Relaxed structures from a DFT study of interstitial N near the interface of amorphous Al2O3 on amorphous InGaZn4O7

They can include metastable forms and reference structures, such as a clean host or a free molecule. Learned potentials proposed many of the starting structures, and made any amorphous part.

A periodic cell (Al104Ga22In22NO310Zn88, charge +1), relaxed in HSE06:
547
Lattice="11 11 0 -11 11 0 0 0 25.5228" pbc="T T T"
Zn 3.581 4.409 0.026
Al -7.372 12.363 0.025
Al 3.633 12.356 0.046
Zn 3.592 15.407 0.049
Zn 0.562 1.355 0.174
O -2.431 7.793 0.165
Zn 0.566 12.357 0.202
O -5.469 14.909 0.152
O 5.541 14.908 0.177
O -2.435 18.749 0.169
Al -0.304 4.602 0.323
Zn -5.908 8.658 0.331
Al -0.305 15.603 0.326
Zn 2.247 17.98 0.344
Zn 2.248 6.988 0.369
Zn -0.476 7.923 0.415
Zn 5.099 8.637 0.368
Zn -0.476 18.918 0.421
Ga -4.357 11.518 0.481
Ga 6.66 11.492 0.502
O -4.009 9.747 0.559
O 7.013 9.722 0.572
In -3.425 16.819 0.643
In -3.422 5.842 0.656
O -7.794 8.852 0.752
O 3.211 8.851 0.777
O 3.009 5.618 1.422
O -4.991 7.224 1.393
O 6.027 7.189 1.413
Zn -2.37 13.305 1.412
Zn 8.632 13.29 1.412
O 3 16.626 1.425
O -7.031 12.868 1.682
O 3.974 12.86 1.707
O -0.555 1.552 1.818
O -0.563 12.555 1.838
O -3.218 3.967 2.054
O -0.126 4.486 2.107
O 0.881 7.606 2.085
In 7.745 8.444 2.11
In -3.253 8.464 2.097
O 6.887 12.347 2.112
O -4.121 12.374 2.091
O -3.225 14.998 2.055
O -0.129 15.488 2.11
O 0.868 18.604 2.073
In -5.276 14.204 2.256
In 5.739 14.186 2.266
Zn -6.522 6.527 2.362
Zn 4.476 6.521 2.377
O -2.362 6.583 2.531
Zn 1.373 5.702 2.562
Zn -8.641 8.895 2.598
Zn 2.378 8.904 2.625
Zn 1.366 16.709 2.567
O -2.292 17.606 2.577
Zn -0.269 10.901 2.826
Zn 10.717 10.893 2.796
O -1.476 20.362 2.947
O -1.462 9.356 2.962
O -9.319 10.683 3.021
O 1.689 10.685 3.045
Ga -7.944 11.954 3.026
Zn 0.344 2.797 3.139
Ga 3.064 11.956 3.059
Zn 0.341 13.81 3.155
O -6.113 15.877 3.316
O 4.886 15.873 3.298
Zn -0.493 7.696 3.523
Zn -0.536 18.669 3.503
In -2.06 4.821 3.618
O -7.215 7.9 3.61
O 3.806 7.902 3.625
O -4.043 9.564 3.642
In -2.062 15.827 3.649
O 6.945 9.539 3.657
O 2.188 2.446 3.777
O -6.58 11 3.794
Zn -4.668 11.625 3.824
Zn 6.319 11.613 3.849
O 2.183 13.447 3.799
O 4.411 11.001 3.851
O 1.96 5.45 4.436
Zn -5.738 8.946 4.414
O -5.463 13.523 4.357
O 5.543 13.522 4.368
O 1.943 16.443 4.449
Zn 5.274 8.929 4.483
In 3.444 3.855 4.62
Ga -2.353 9.979 4.609
Ga 8.637 9.972 4.603
In 3.446 14.866 4.607
O -0.791 3.391 4.669
O -0.791 14.396 4.686
Zn -5.242 5.71 4.836
O 0.942 8.364 4.847
O -0.723 11.136 4.811
O 10.261 11.139 4.782
O 0.918 19.35 4.817
Zn -5.254 16.726 4.859
O -1.037 6.304 4.999
Zn 2.623 7.29 5.079
O -1.048 17.287 5.07
Zn 2.603 18.287 5.065
Zn -9.999 10.298 5.205
O -3.419 5 5.269
Zn 1.019 10.307 5.259
O -3.432 16.007 5.288
O -3.337 11.393 5.354
O 7.652 11.374 5.376
O -4.646 7.363 5.553
O 6.342 7.356 5.627
In 0.382 4.819 5.719
Zn -6.721 11.516 5.66
Zn 4.282 11.498 5.724
O -2.073 8.609 5.818
In 0.375 15.824 5.767
O -2.079 19.601 5.805
Ga -2.872 6.832 5.893
Zn -1.578 12.524 5.944
Zn 9.399 12.526 5.912
Ga -2.882 17.843 5.961
O -8.572 11.253 6.143
O -6.365 15.62 6.09
O 4.637 15.622 6.078
O -6.013 9.716 6.185
O 5.01 9.715 6.246
O 2.432 11.253 6.213
In -4.552 14.216 6.169
In 6.439 14.203 6.181
In -0.232 7.915 6.575
In -0.245 18.919 6.56
O 1.795 3.583 6.671
O 1.772 14.606 6.734
O 3.266 7.669 6.854
Zn 6.615 10.734 6.925
Zn -4.411 10.751 6.866
O 3.23 18.665 6.852
Zn 1.513 1.659 6.987
O -5.614 12.431 7.004
Zn 1.525 12.678 7.039
O 5.396 12.422 7.059
O 8.181 13.44 7.134
O -2.807 13.45 7.138
Zn -5.669 8.085 7.208
Zn 5.372 8.101 7.308
Zn -8.142 9.583 7.311
O 0.546 6.134 7.417
O 0.793 9.465 7.418
Zn 2.868 9.566 7.397
O 0.784 20.48 7.37
O 0.507 17.169 7.476
O -0.304 1.461 7.556
O -0.296 12.467 7.615
O -2.292 6.816 7.714
O -2.329 17.866 7.8
Zn 4.663 5.081 7.984
Zn 4.648 16.075 7.974
Zn 2.329 6.75 8.232
O -4.772 14.992 8.198
O 6.22 14.987 8.199
Zn 2.293 17.781 8.263
O 6.747 9.521 8.434
O -4.27 9.566 8.378
Zn -1.308 2.818 8.535
Ga 1.953 3.811 8.525
O -5.413 6.707 8.524
Zn -6.786 12.153 8.533
Zn 0.011 21.789 8.525
O 5.574 6.697 8.625
Zn 0.085 10.801 8.601
Zn 4.232 12.157 8.602
Zn -1.304 13.851 8.564
Ga 1.931 14.835 8.592
Zn -4.036 13.295 8.749
Zn -3.707 5.555 8.818
Zn 6.976 13.301 8.781
Zn -3.727 16.599 8.822
Zn -0.768 5.667 8.95
O -7.156 10.255 8.869
O -8.444 13.098 8.872
O 2.55 13.112 8.911
O 3.838 10.268 8.956
Zn -0.807 16.737 9.024
O 3.103 5.076 9.143
In -2.71 8.432 9.065
O 3.095 16.126 9.144
O -2.223 4.398 9.348
In 8.287 8.433 9.296
O 0.388 3.963 9.439
O -2.264 15.436 9.362
O 0.354 15.029 9.48
O -1.504 10.047 9.574
O 9.534 10.068 9.658
O 2.333 7.684 9.853
O -5.335 12.333 9.885
O 2.153 18.728 9.889
Zn -5.331 10.171 10.016
O 5.705 12.331 9.954
Zn 5.645 10.12 10.064
O -9.815 10.951 10.116
O -2.478 12.993 10.082
O 8.57 12.955 10.075
O -0.559 7.071 10.263
O 1.15 10.903 10.251
O -3.465 7.036 10.388
Zn -5.462 7.201 10.391
Zn 5.529 7.118 10.534
O -0.725 18.051 10.476
In -8.169 9.543 10.582
O -3.491 18.005 10.559
In 2.829 9.537 10.705
Ga -2.465 11.269 10.675
Ga 8.547 11.277 10.778
In -8.879 12.659 10.939
In 2.151 12.626 10.973
Ga -2.59 3.602 11.104
Ga 1.084 7.174 11.058
Ga -2.679 14.651 11.062
O -6.266 8.782 11.187
O 7.233 10.148 11.246
Ga 0.958 18.224 11.164
Zn 3.45 5.013 11.258
O 4.731 8.735 11.268
Zn -0.266 9.793 11.27
O -3.826 10.272 11.265
O 6.6 14.844 11.35
Zn 3.45 16.077 11.271
Zn -0.095 21.083 11.268
Zn 0.366 4.307 11.415
Ga -5.614 13.347 11.385
Ga 5.391 13.434 11.382
O -7.317 14.08 11.516
O 3.69 14.143 11.463
O -4.437 14.754 11.547
Zn 0.338 15.367 11.486
Zn -2.029 6.888 11.704
O -1.436 4.868 11.849
O -7.682 11.179 11.777
O 3.475 11.243 11.811
O -1.499 15.764 11.938
O -6.046 6.114 11.96
O 1.17 8.74 12.017
Zn -2.174 17.722 11.999
O 0.635 2.514 12.13
O 1.674 5.688 12.052
O 4.896 5.996 12.093
O -1.296 11.22 12.084
O 0.676 13.558 12.103
O 1.679 16.738 12.077
O 0.963 19.784 12.115
O 9.688 11.19 12.228
O -1.604 8.579 12.632
Zn -4.528 5.243 12.78
O 8.441 13.505 12.85
Zn -3.247 9.542 12.94
Zn 4.707 7.769 13.038
Zn -6.233 7.859 12.959
Zn 7.606 9.568 13.024
O -5.415 12.294 12.959
Ga -0.772 12.696 12.967
Ga -0.871 1.803 13.099
O 5.598 12.598 13.122
O -2.436 13.52 13.088
Zn -4.827 16.038 13.235
Al -6.98 11.433 13.331
Al 4.074 11.511 13.419
O -2.068 19.185 13.47
O -3.011 6.23 13.602
Zn 0.02 8.563 13.672
Zn -1.347 5.255 13.791
O -3.157 16.837 13.811
Zn -0.142 19.556 13.756
O 2.937 7.548 13.869
Zn -1.831 15.456 13.886
O 3.078 18.541 13.86
Al 1.972 6.058 14.018
Al 2.066 17.076 14.025
O 6.29 8.34 14.108
O -4.552 8.436 14.094
Ga -3.868 12.811 14.064
Ga 7.116 13.321 14.121
Zn 1.521 13.75 14.143
Zn -6.781 14.138 14.064
Zn 4.33 14.211 14.051
Zn 1.456 2.639 14.187
O 2.685 4.409 14.234
O 0.197 6.653 14.215
O -7.913 12.587 14.174
O 3.121 12.677 14.198
O 2.842 15.467 14.222
O -6.775 9.959 14.325
O 6.253 15.012 14.329
O -0.466 3.718 14.392
O 4.193 10.002 14.39
O 0.15 12.256 14.417
O 0.439 17.822 14.367
O 0.053 1.192 14.497
O -4.799 14.363 14.495
O -0.133 14.988 14.486
O 7.138 10.71 14.575
O -3.781 10.859 14.608
O 1.206 9.632 14.821
Al -3.31 18.323 14.801
O 1.221 20.652 14.828
Al -8.178 8.916 14.923
Al -3.367 7.334 14.954
Al 2.823 8.924 14.954
Al -5.21 9.829 15.224
Al 5.776 9.766 15.278
Al -10.737 10.909 15.606
Al 0.371 11.016 15.556
N 5.556 5.625 15.673
O -1.892 7.848 15.82
O 7.846 12.855 15.768
O 4.204 5.965 15.872
O 9.602 10.194 15.912
O -2.956 12.887 15.872
O 1.777 6.007 15.982
Al 0.136 6.727 16.039
O -1.278 10.427 16.005
Al 8.083 11.123 15.991
Al 5.994 15.748 16.033
O 4.485 16.685 16.041
Al -0.312 3.778 16.112
Al 2.845 4.447 16.133
O 6.405 6.663 16.09
Al -2.841 11.19 16.116
O -6.702 14.224 16.119
O 4.66 14.209 16.127
O 2.025 16.976 16.074
Al 0.452 17.753 16.118
O -4.067 6.38 16.242
Al 0.126 15.004 16.182
Al 3.152 15.4 16.158
O 1.416 3.239 16.271
O 1.733 14.238 16.278
Al -4.919 14.942 16.265
O -2.151 18.438 16.258
O -5.692 11.226 16.52
O -0.944 5.428 16.57
O -7.84 8.449 16.576
O 3.149 8.446 16.61
O 5.343 11.185 16.594
O -4.641 8.954 16.663
O 6.532 9.042 16.735
O -3.19 15.32 16.747
O -0.549 16.518 16.812
O -3.577 4.126 16.986
Al -1.238 8.967 16.994
O 0.976 11.525 17.04
Al -1.352 19.821 17.039
O 0.341 8.19 17.08
O -10.282 11.51 17.121
Al -6.36 12.768 17.083
Al 4.863 12.798 17.149
O 0.34 19.246 17.084
O -0.727 13.964 17.243
O -1.153 2.859 17.285
Al -2.485 13.771 17.33
Al 3.452 6.567 17.439
Al 3.519 17.473 17.396
Al -2.506 5.416 17.524
Al 1.66 12.993 17.546
Al 7.974 13.482 17.548
Al -2.226 16.676 17.452
Al 1.454 1.978 17.551
Al -4.588 7.51 17.785
Al 6.37 7.544 17.792
O -3.299 10.961 17.798
O 7.774 11.147 17.766
Al 1.94 19.682 17.849
O 3.06 4.797 17.892
Al 1.902 8.712 17.856
O -7.865 12.501 17.921
O -5.03 13.778 17.865
Al -4.955 10.295 17.96
Al 6.123 10.331 18.024
O 3.324 12.535 17.975
O 3.206 15.711 17.97
O 6.18 13.359 18.235
O -5.977 6.632 18.442
O 4.976 6.616 18.416
O -3.298 17.602 18.525
O -3.236 6.661 18.579
O 2.417 18.198 18.611
O 2.378 7.247 18.65
O -1.477 9.473 18.677
O -1.555 20.442 18.688
O 1.058 2.997 18.93
O -8.753 10.047 18.866
O 2.234 10.074 18.88
O -2.073 12.953 18.902
O 1.222 13.937 18.982
O -1.787 15.617 19.023
Al -0.834 3.14 19.134
O -1.834 4.644 19.086
O -5.084 8.9 19.055
O 5.93 8.868 19.062
Al -0.64 14.171 19.122
Al -2.032 11.192 19.214
O -5.891 11.32 19.232
O 8.787 12.955 19.172
Al 8.971 11.187 19.269
Al -7.686 11.381 19.27
Al 3.361 11.372 19.297
Al 2.477 4.231 19.444
O 5.124 11.185 19.381
Al 2.585 15.185 19.508
Al -5.32 14.187 19.58
Al 5.78 14.12 19.752
O -7.097 14.14 20.034
O -4.57 15.737 19.998
O -4.534 4.732 20.054
O 1.132 5.331 20.075
Al -5.797 5.964 20.063
Al 5.18 5.988 20.056
Al -0.988 8.553 20.082
O 3.991 14.111 20.148
O 1.166 16.289 20.06
Al -2.834 16.622 20.08
O 0.731 19.423 20.141
Al -0.996 19.535 20.073
Al -2.815 5.675 20.151
O 0.733 8.455 20.183
O -0.311 11.299 20.271
O 10.683 11.27 20.271
Al 2.038 17.96 20.323
Al 2.018 6.998 20.355
Al -9.813 10.153 20.441
O -1.714 18.033 20.415
O -1.67 7.048 20.47
Al 1.193 10.185 20.45
O -3.208 10.913 20.539
O 3.569 5.609 20.624
Al -5.967 8.664 20.564
Al 5.029 8.685 20.577
O 7.773 10.816 20.571
O 3.594 16.595 20.642
Al -4.87 11.425 20.825
O 2.464 11.449 20.824
O -8.565 11.454 20.792
Al 6.139 11.377 20.923
O -0.432 14.065 20.942
O -0.468 3.068 20.967
O -7.688 8.351 20.973
O 3.309 8.365 20.993
O -5.086 13.156 21.006
O -5.133 7.198 21.177
O 5.849 7.196 21.175
O 5.959 13.108 21.191
Al 0.584 4.393 21.431
Al 0.616 15.391 21.442
O -5.71 10.063 21.582
Al -0.248 1.457 21.671
O -1.485 9.236 21.651
O 5.306 10.005 21.679
Al -0.222 12.462 21.68
O -1.462 20.201 21.654
Al -6.73 13.68 21.779
Al 4.305 13.647 21.878
O 2.199 3.785 22.036
O -2.612 5.576 22.02
O -2.607 16.543 21.974
O 1.842 6.659 22.146
O 2.216 14.788 22.062
O 1.844 17.641 22.129
Al -1.962 7.322 22.195
Al 8.425 10.498 22.237
Al -2.574 10.553 22.209
Al -1.976 18.292 22.158
O -10.038 10.088 22.359
O 0.942 10.127 22.381
Al 3.29 5.356 22.496
O 9.251 12.139 22.536
O -1.739 12.18 22.531
Al 3.305 16.351 22.516
Al -8.638 11.354 22.578
Al 2.364 11.351 22.608
Al -8.017 8.085 22.736
O -7.012 12.191 22.709
Al 2.989 8.085 22.759
O 3.986 12.165 22.794
O -6.274 15.103 22.783
O 4.734 15.104 22.841
O 1.079 1.641 22.929
O -4.163 11.394 22.927
O 1.09 12.656 22.945
O -0.202 4.853 22.965
O -3.354 7.944 23.016
O 7.643 7.935 22.995
O 6.849 11.341 22.986
O -0.201 15.83 22.963
Al -5.012 7.238 23.073
Al 5.982 7.232 23.067
O 4.222 6.84 23.156
O -6.775 6.853 23.152
O -0.562 18.492 23.243
Al -2.032 4.611 23.336
O -0.553 7.532 23.27
Al -5.926 10.614 23.335
Al -2.039 15.607 23.32
Al -0.389 9.349 23.375
Al 5.073 10.573 23.398
O -3.441 14.406 23.384
O 7.575 14.403 23.408
Al -0.378 20.307 23.358
O -7.729 9.882 23.461
O 3.263 9.863 23.494
Al -3.087 12.696 23.543
Al 7.909 12.68 23.545
Al 0.825 17.37 23.644
Al 0.827 6.383 23.655
Al 1.664 3.288 23.764
Al 1.67 14.29 23.786
O 8.969 9.946 23.896
O -2.05 9.995 23.884
O -5.238 8.917 24.042
Al -4.957 15.234 23.98
Al 6.063 15.239 24.014
O 2.293 5.108 24.082
O 5.769 8.872 24.087
O 2.299 16.117 24.097
O -4.457 5.904 24.213
O 1.946 7.887 24.224
O -4.451 16.89 24.189
O 1.945 18.89 24.197
Al -3.295 8.916 24.541
Al 7.709 8.88 24.547
O -7.968 13.75 24.747
O 3.036 13.752 24.778
Al -8.875 9.588 24.984
Al 2.123 9.586 25.008
O -5.94 11.45 25.04
O 0.405 3.183 25.086
O -1.915 4.77 25.117
O 0.299 9.56 25.083
O 5.059 11.412 25.092
O 0.412 14.182 25.105
O -1.916 15.751 25.106
O 0.304 20.544 25.068
O -2.984 12.494 25.261
O 8.016 12.479 25.267
O 0.354 6.171 25.417
O 0.35 17.169 25.407
O -8.817 11.337 25.478
O 2.184 11.337 25.497
